Calculated properties

a free-standing (010) film of 6 cation layers cut from monoclinic (P21/c) ZrO2, with 1 × (3 O replaced by 2 N) on each face per 27 Å² cell by r2SCAN+rVV10 (remark: not checked against measurements) -> cation layer 1 effective coordination number (layers numbered from the surface, mean of top and bottom) 4.6, cation layer 2 effective coordination number (layers numbered from the surface, mean of top and bottom) 6.0, cation layer 3 effective coordination number (layers numbered from the surface, mean of top and bottom) 6.7
a free-standing (001) film of 3 cation layers cut from polar orthorhombic (Pca21) Hf0.5Zr0.5O2, polar axis c, Hf and Zr in alternate planes, bare by r2SCAN+rVV10 (remark: not checked against measurements; it may have no barrier to the lower form; only metastable) -> effective coordination number CN_eff for cation plane 1, starting from the surface with positive polarization charge 4.7, effective coordination number CN_eff for cation plane 2, starting from the surface with positive polarization charge 6.2, effective coordination number CN_eff for cation plane 3, starting from the surface with positive polarization charge 5.0
free-standing HfO2 slab (parent phase: polar orthorhombic Pca21, orientation: (011), cation layers: 8), polar axis c, with 3 NH3 taken up on each face per 37 Å² cell by r2SCAN+rVV10 (remark: not checked against measurements) -> effective coordination number CN_eff for cation plane 1, starting from the surface with positive polarization charge 6.3, effective coordination number CN_eff for cation plane 2, starting from the surface with positive polarization charge 6.9, effective coordination number CN_eff for cation plane 3, starting from the surface with positive polarization charge 6.4, effective coordination number CN_eff for cation plane 4, starting from the surface with positive polarization charge 6.5, effective coordination number CN_eff for cation plane 5, starting from the surface with positive polarization charge 6.4, effective coordination number CN_eff for cation plane 6, starting from the surface with positive polarization charge 6.6